Simulation summary

- Al3Ti [I4/mmm, tetragonal], cleavage along the (101) plane, D0₂₂, 0.87 Å interlayer spacing across the cut, pure-Al outer layer on each face: r²SCAN (remark: r2SCAN probably overstates the clean faces' magnetism) rigid separation energy (at a rigid opening of 0.15 Å) 0.089 J/m², rigid separation energy (at a rigid opening of 0.3 Å) 0.316 J/m², rigid separation energy (at a rigid opening of 0.45 Å) 0.628 J/m², rigid separation energy (at a rigid opening of 0.6 Å) 0.986 J/m², rigid separation energy (at a rigid opening of 0.71 Å) 1.262 J/m², rigid separation energy (at a rigid opening of 0.8 Å) 1.489 J/m²
- Rh [Fm-3m, cubic], (111) cleavage with B occupying interstitial sites on the fracture plane, 4.0 B atoms/nm² (1 per 4 primitive surface cells), charge-neutral supercell, cleaved between atomic layers 2.19 Å apart: r²SCAN (remark: r2SCAN probably overstates the clean faces' magnetism) rigid separation energy (at a rigid opening of 0.25 Å) 0.407 J/m², rigid separation energy (at a rigid opening of 0.45 Å) 1.023 J/m², rigid separation energy (at a rigid opening of 0.53 Å) 1.290 J/m², rigid separation energy (at a rigid opening of 0.65 Å) 1.690 J/m², rigid separation energy (at a rigid opening of 0.9 Å) 2.457 J/m², rigid separation energy (at a rigid opening of 1.4 Å) 3.545 J/m²